Within r²SCAN+rVV10, MoCl5 adsorbed on a full inhibitor layer of dichlorodimethylsilane (bound by SiMe2Cl2 + H* → SiC2H6Cl* + HCl; 3.6 per nm²), less one molecule per cell, on amorphous Al₂O₃ surface bearing 7.2 OH groups per nm² (1.11 nm² of surface per supercell) (remark: not checked against measurements; one patch of a glass that a learned potential made; the slab has a lower form) is found to have an adsorption energy for molecular (undissociated) adsorption, negative if favorable of -0.64 eV. Within ωB97M-V//r²SCAN+rVV10, H2O adsorbed on a full inhibitor layer of hexanethiol (bound by HexSH + OH* → C6H13S* + H2O; 4.2 per nm²) on amorphous HfO2 with 6.7 OH per nm² (1.19 nm² cell) (remark: r2SCAN+rVV10 missed its lab check on layers' densities and losses; one patch of a glass that a learned potential made) is found to have an adsorption energy for molecular (undissociated) adsorption, negative if favorable of -0.78 eV. Bis(ethylcyclopentadienyl)ruthenium adsorbed on a full inhibitor layer of (dimethylamino)trimethylsilane (bound by SiMe3(NMe2) + H* → SiC3H9* + C2H7N; 2.5 per nm²) on disordered RuO2 layer on Ru(0001), with 3.8 OH per nm² (a model of ruthenium's native oxide) (1.57 nm² cell) was studied in rev-vdW-DF2//r²SCAN+rVV10 (remark: not checked against measurements; its electronic state is in doubt; one patch of a glass that a learned potential made), where its adsorption energy for molecular (undissociated) adsorption, negative if favorable equals -0.62 eV. MoO2Cl2 adsorbed on a full inhibitor layer of aniline (bound by aniline + OH* → C6H6N* + H2O; 2.7 per nm²) on amorphous MoO3 with 4.1 OH per nm² (a model of molybdenum's native oxide) (1.46 nm² cell) was studied in r²SCAN+rVV10 (remark: not checked against measurements; one patch of a glass that a learned potential made), where its adsorption energy for molecular (undissociated) adsorption, negative if favorable equals -0.90 eV.